First-principles data

Task: estimate the PBEsol on r²SCAN geometries result for one impact of a neutral 5 eV H atom on amorphous SiO2 with 4.1 Si-CH3 per nm² (incident along the normal, aimed at a point 0.1 Å from the highest Si atom, on a line that passes 1.28 Å from H 1.7 Å above the top and 1.40 Å from C 0.8 Å above the top, slab at 0 K, at the moment of the greatest force on the projectile) (remark: not checked against measurements; one trajectory, not a mean; a learned potential made the glass).
Answer: potential energy relative to the slab at rest and the projectile at infinity 3.81 eV